Calculated properties

formula & symmetry & system & method & net μ_spin per cell [μB] & max. atomic spin moment m_s [μB] \\
\hline
VGaC2 & R3m, no. 160 & neutral point defect Vac_C (next to 1 Ga and 3 V), 28-atom cell & r²SCAN & 2 & 0.500 \\